crystal & space group & system & functional & remark & result \\
\hline
Y$_4$ZnAl$_3$ (110) & P4/mmm, no. 123 & thickness t = 5.0 Å & DFT-LDA & - & work function 2.59 eV \\
ZrIr$_2$Pt & P4/mmm, no. 123 & neutral platinum vacancy, 32-atom cell, chemical potentials of the pure elements & r2SCAN+rVV10+SOC & doubtful: it includes the strain energy of another functional's geometry & formation energy 3.68 eV \\
TiSiC$_2$ & R3m, no. 160 & - & DFT (PBEsol) & - & shear modulus (Hill average) 58.84 GPa; Young's modulus (Hill average) 160.1 GPa; elastic constant C11 345.4 GPa; elastic constant C12 116.9 GPa; elastic constant C13 102.8 GPa \\
LaCu7O12 & Im-3 & neutral O interstitial, 40-atom cell, from the pure elements & SOGGA11 & doubtful: it includes the strain energy of another functional's geometry & formation energy 3.39 eV \\
TaNbMoP$_3$ (010) & Cm, no. 8 & thickness t = 4.9 Å & HSE03+SOC & doubtful: it includes the strain energy of another functional's geometry & surface energy 2.35 J/m² \\
Ga4PAs3 & Cm & C substituting for As (site 6 of 6), 1 in 12 & BEEF-vdW & doubtful: it includes the strain energy of another functional's geometry & substitution energy 2.56 eV \\
YZrP$_2$ & R$\bar{3}$m, no. 166 & - & rMS-RPBEl & - & calculated band gap 0.00 eV \\
V$_3$Mn$_2$Co & P4/mmm, no. 123 & neutral manganese-on-cobalt antisite defect, 24 atoms per supercell & DFT (r2SCAN) & doubtful & mean outward shift of the defect site's first shell of neighbours 0.004 Å; largest shift of a host atom 0.010 Å \\
Mn$_2$CoAl & F$\bar{4}$3m, no. 216 & substitutional lead on the aluminum site, 1 out of 8 & DFT (PBEsol) & doubtful & net spin moment of the cell 17 μB; largest spin moment on one atom 2.563 μB \\
PdNi$_2$InSb & P3m1, no. 156 & neutral indium-on-palladium antisite defect, 30 atoms per supercell & DFT (PBEsol) & - & density of states within about 0.4 eV of the Fermi level 0.487 states/eV per atom \\
SnGe & R$\bar{3}$m, no. 166 & substitutional silicon on the tin site (next to 4 Ge), 1 out of 16 & DFT (r2SCAN) & - & substitution energy 0.29 eV \\
Sc3Sb2S & P-3m1 & (11-20) surface, 5.9 Å film & HISS & doubtful: it includes the strain energy of another functional's geometry & surface energy 1.06 J/m² \\